low-cristobalite SiO2 (101) facet carrying trimethylsilyloxy groups at 2.4/nm² and OH at 2.4/nm², surface C atom (bonded to 3 H, and to N of the adsorbate; 0.4 Å below the adsorbate-free surface's top heavy atom) beside reacted N2O (turned into CH3N2O (with CH3 from the slab, on Si)), surface coverage 0.61 nm⁻² by r2SCAN+rVV10 (remark: one of several forms of this termination; other products may be lower) -> bond distance R(C–H) 1.09 Å, substrate–adsorbate bond distance d(C–N) 1.46 Å